compound  symmetry  system  functional  remark  result
amorphous indium zinc oxide with an atomic In:Zn ratio of 1:2  -  O atom (bonded to 2 In and 2 Zn; 2.86 Å from the defect) at an O vacancy holding one H (charge +1; as H on metal; the missing O was bonded to 1 In and 3 Zn; nearest metals Zn at 1.9 Å, Zn at 1.9 Å, In at 2.4 Å, Zn at 2.8 Å and In at 3.0 Å)  r2SCAN  not checked against measurements; a learned potential made the glass; includes a lasting rearrangement of the glass; without the cell's charged background, about 0.2 eV higher per unit of positive charge; with the core hole its sign may differ  ΔE_B(O 1s, initial state) with respect to the pristine-film O average 0.06 eV; defect-induced initial-state shift in the O 1s binding energy of the same atom -0.31 eV
stibnite S3Sb2  -  fluorine interstitial defect  DD-RSH-CAM  a lower state may be missing; this method missed its lab check  transition level ε(+1/−1) measured from the VBM 0.68 eV; transition level ε(+1/−1) measured down from the CBM 1.14 eV
near-interface Si vacancy in SiO2/Si(111)  -  in Si, 4.7 Å from interface 2, site coordinated by 4 Si, E_F at the Si VBM, chemical potential referenced to Si  HISS  one site in one model; not checked against measurements  formation energy (q = +1) 3.92 eV; formation energy (q = 0) 4.10 eV; formation energy (q = -1) 5.13 eV; formation energy (q = -2) 6.81 eV
amorphous indium gallium oxide with an atomic In:Ga ratio of 1:5  -  O atom (bonded to 1 In and 2 Ga at 1.84 to 2.17 Å), defect-free quenched configuration #5  HSE06 on r²SCAN geometries  such values missed their lab check; a learned potential made the glass  C_Q(¹⁷O) 4.82 MHz
GaSb (F-43m) with Te on 3.12% of the Sb sites (5.5×10²⁰ cm⁻³)  -  periodic array of neutral dopants, at the undoped r2SCAN+rVV10 lattice  r2SCAN  rough, as the carriers share unlike valleys  ⟨Δa/a⟩ expected on full cell relaxation 0.214 %; relative change in lattice parameter per unit dopant concentration 3.90 Å^3
Os at the coincidence interface of Cu(111) with β-Si3N4(0001)  -  one solute atom per 0.50 nm², matched at 9:1 surface cells, rotated by 0°, Si3N4 strained by -0.3% and -0.3%  r2SCAN  not checked against measurements; an idealized interface, with no sites tried inside the Si3N4; the conductor would break within itself first; the fracture surfaces are metastable  ΔE_seg (free surface) for a solute moving from a bulk Cu substitutional site onto the Cu fracture surface, negative if bound 0.09 eV
AlLuSi  No. 63  (001)-oriented single crystal, current direction [100], completely diffuse boundary scattering at the surfaces  r²SCAN + a Boltzmann size-effect model  not checked against measurements; its bulk resistivity comes from a calculation that missed its lab check  electrical resistivity at T = 295 K for a square cross-section interconnect line with 5 nm width 30.4 μΩ cm; electrical resistivity at T = 295 K for a square cross-section interconnect line with 10 nm width 20.5 μΩ cm; electrical resistivity at T = 295 K for a square cross-section interconnect line with 20 nm width 15.4 μΩ cm
polar orthorhombic (Pca21) Hf0.5Zr0.5O2 with Mg on 6.25% of the cation sites and Ta on 12.5% of the cation sites  -  stress-free, one quasi-random Hf13Zr13Ta4Mg2O64 cell, single domain, axis 1 the long one and 3 along the polarization as counted from fluorite  LDA  not checked against measurements  piezoelectric stress coefficient e33 -1.60 C/m2; piezoelectric stress coefficient e31 -1.50 C/m2; piezoelectric stress coefficient e32 -1.54 C/m2; piezoelectric stress coefficient e15 -0.17 C/m2; piezoelectric stress coefficient e24 0.72 C/m2
clean α-Al2O3(0001)  -  surface O atom (bonded to 3 Al, and to N of the adsorbate; 0.2 Å below the adsorbate-free surface's top heavy atom) beside intact adsorbed NH, surface coverage 0.73 nm⁻²  r²SCAN on r²SCAN+rVV10 geometries  -  Bader charge on O in the ground state -1.20 e; Bader charge on O in the core-hole state, including the charge of the hole -0.72 e
single Cu adatom on the Ta(110) surface alloy with 25 at.% Mn in the outermost layer  -  -  transition-state theory on RPBE with PBEsol's prefactor  not checked against measurements; the clean slab's structure differs between functionals; the added element's arrangement is assumed; the prefactor is assumed, and may be tenfold off  rate constant k_ex(25 °C) per path for exchange with a surface atom 1.2e-06 s⁻¹; rate constant k_ex(100 °C) per path for exchange with a surface atom 0.0055 s⁻¹; rate constant k_ex(250 °C) per path for exchange with a surface atom 85 s⁻¹; rate constant k_ex(400 °C) per path for exchange with a surface atom 18000 s⁻¹
baddeleyite-type HfO2  -  hafnium-site tantalum adjacent to hafnium-site magnesium, charge -2, spin 1/2, about C1 symmetry, nucleus: Ta with 7 O at 1.98 to 2.25 Å, part of the defect and with the most spin  PBEsol on HSE06 geometries  transition-metal guests' couplings missed their lab check; much of the isotropic part may be the PAW potential's error; the PAW potential made test molecules' isotropic parts too large; the orbital term is left out, and may be large; the isotropic part lacks core polarization  isotropic part a_iso of the ¹⁸¹Ta hyperfine tensor -251 MHz
rock-salt PbSe  Fm-3m  Cu on Pb's site  r²SCAN+rVV10 with HSE06 band edges  this method missed its lab check  max. stable charge state q 0.00 e; minimum stable charge q_min -1 e